We ran DFT (r2SCAN) on tetragonal Rh2PdAl in P4/mmm (in the unit cell of Rh2CuAl) (remark: without LO-TO splitting) and found that its top zone-centre optical mode is 323 1/cm.
When Ca4PbTe5 in I4/mmm (+3.6% shear strain between [100] and [001]) is calculated with hybrid DFT (HSE06) (remark: without LO-TO splitting), the top zone-centre optical mode is 186 1/cm.
When trigonal CaMg5P4 in P-3m1 (+2.4% isotropic strain within the (0001) plane) is calculated with SevenNet-l3i5+D3(BJ) (machine-learned potential) (remark: without LO-TO splitting), the top zone-centre optical mode is 298 1/cm.
We ran DFT (PBEsol) on Ni2CuSi in I4/mmm (remark: without LO-TO splitting) and found that its top zone-centre optical mode is 313 1/cm.
We ran DFT (r2SCAN) on rhombohedral Zr2IrCo3 in R-3m (remark: without LO-TO splitting) and found that its top zone-centre optical mode is 296 1/cm.
When orthorhombic GaAl2N3 in Imm2 (+2% isotropic strain within the (001) plane) is calculated with DFT (r2SCAN) (remark: without LO-TO splitting), the top zone-centre optical mode is 716 1/cm.
When delta-Al3Ni2 in P-3m1 (-3% uniaxial strain along [11-20], other dimensions held) is calculated with MEAM (force field) (remark: without LO-TO splitting), the top zone-centre optical mode is 459 1/cm.
We ran DFT (PBEsol) on rhombohedral K2BaMo2O8 in R-3m (uniaxial strain ∥ [1-100]: +2%) (remark: without LO-TO splitting) and found that its top zone-centre optical mode is 907 1/cm.
When CdSe in R3m (-3% uniaxial strain along [1-100]) is calculated with hybrid DFT (HSE06) (remark: without LO-TO splitting), the top zone-centre optical mode is 201 1/cm.
When YNaO2 in C2/m is calculated with DFT (r2SCAN) (remark: without LO-TO splitting), the top zone-centre optical mode is 486 1/cm.
When tetragonal Ag2Rh5 in I4/mmm (uniaxial strain ∥ [001]: +1%) is calculated with DFT (PBEsol) (remark: without LO-TO splitting), the top zone-centre optical mode is 236 1/cm.
When LaPdZnGe2 in I-4m2 (+1% biaxial strain in the (110) plane) is calculated with DFT (PBEsol) (remark: without LO-TO splitting), the top zone-centre optical mode is 231 1/cm.